Simulation summary

We ran optB88-vdW//PBE0-D3(BJ) on the gas-phase reaction WOI4 → WOI3 + I (remark: not checked against measurements) and found that its ΔH_rxn at 298 K is 145.3 kJ/mol.